Calculated properties

Q: What does binary-encounter-Bethe (BEB) theory on G0W0 levels//ωB97X-D3(BJ) give for gaseous GeCl2(NMe2) (name: dichloro(dimethylamido)germanium) (remark: not checked against measurements)?
A: The electron collisional ionisation rate coefficient in a Maxwellian plasma with kT_e = 2 eV is 5.2e-16 m³/s, the electron collisional ionisation rate coefficient in a Maxwellian plasma with kT_e = 3 eV is 4.1e-15 m³/s, the electron collisional ionisation rate coefficient in a Maxwellian plasma with kT_e = 5 eV is 2.6e-14 m³/s and the electron collisional ionisation rate coefficient in a Maxwellian plasma with kT_e = 10 eV is 1.3e-13 m³/s.

Task: estimate the HSE06 on r²SCAN+rVV10 geometries result for Gd-substituted Pbca ZrO2 (antipolar orthorhombic), Gd/(all cations) = 12.5%, compensating O vacancy site fraction = 3.12% (coherent with the (001) plane of the polar phase at 0% biaxial strain, in its own most stable orientation, one SQS supercell (Zr28Gd4O62)) (remark: not checked against measurements; a more distorted form of the stress-free polar phase is lower).
Answer: energy difference from the polar Pca2_1 film, E − E_film(Pca2_1) -9.2 meV per formula unit

Task: estimate the rev-vdW-DF2 result for AlH–N(CH3)3 bond cleavage in adsorbed AlH(N(CH3)3), leaving AlH* and N(CH3)3*, on the Al/Ru-terminated (110) surface of RuAl (remark: this method missed its lab check).
Answer: E_a from the adsorbed reactant 1.07 eV

Task: estimate the r²SCAN result for Be on the Al site (BeAl) in wurtzite AlN [No. 186] (net magnetization 1 μB (q = 0), 0 μB (q = -1)) (remark: this method missed its lab check).
Answer: acceptor ionization energy (-/0) 0.52 eV and transition level ε(-/0) measured down from the CBM 4.39 eV